Simulation summary

1. Mn2CoS2O4 (space group Cm), +1.6% uniaxial strain along [010], other dimensions held: PBEsol+DMFT highest long-lived on-site d-electron moment in the paramagnetic (PM) phase 3.057 μB, largest instantaneous d-shell magnetic moment 3.268 μB
2. Hf2Co3Ni4 (space group No. 12): PBEsol+DMFT highest long-lived on-site d-electron moment in the paramagnetic (PM) phase 0.495 μB, largest instantaneous d-shell magnetic moment 1.505 μB, quasiparticle mass renormalisation 1.736
3. RuNi5Cu2 (space group No. 187): PBEsol+DMFT highest long-lived on-site d-electron moment in the paramagnetic (PM) phase 0.366 μB, largest instantaneous d-shell magnetic moment 1.547 μB, quasiparticle mass renormalisation 2.278
4. L10 PdFe (space group P4/mmm): PBEsol+DMFT (remark: not the ground state) highest long-lived on-site d-electron moment in the paramagnetic (PM) phase 2.711 μB, largest instantaneous d-shell magnetic moment 2.876 μB
5. layered perovskite Sr2MoO4: PBEsol+DMFT highest long-lived on-site d-electron moment in the paramagnetic (PM) phase 0.858 μB, largest instantaneous d-shell magnetic moment 1.847 μB, quasiparticle mass renormalisation 2.018
6. CaCoS2O8 (space group No. 12), uniaxially strained by +0.5% along [100]: PBEsol+DMFT highest long-lived on-site d-electron moment in the paramagnetic (PM) phase 2.886 μB, largest instantaneous d-shell magnetic moment 2.906 μB
7. ZrCoNi6 (space group No. 123): PBEsol+DMFT highest long-lived on-site d-electron moment in the paramagnetic (PM) phase 1.570 μB, largest instantaneous d-shell magnetic moment 1.850 μB
8. KMnVF6 (space group P312): PBEsol+DMFT highest long-lived on-site d-electron moment in the paramagnetic (PM) phase 4.920 μB, largest instantaneous d-shell magnetic moment 4.928 μB